First-principles data

crystal & case & method & remark & mean initial-state C 1s binding-energy shift (relative to the mean line inside the diamond) [eV] & lowest initial-state C 1s binding-energy shift (relative to the mean line inside the diamond) [eV] & highest initial-state C 1s binding-energy shift (relative to the mean line inside the diamond) [eV] \\
\hline
SiO2 on diamond(111) & model's 4 C atoms bonded to three C and one H in the diamond in a stack & PBEsol on HSE06 geometries & atoms' shifts narrowly missed their lab check; one small model of the interface & -0.96 & -0.97 & -0.94 \\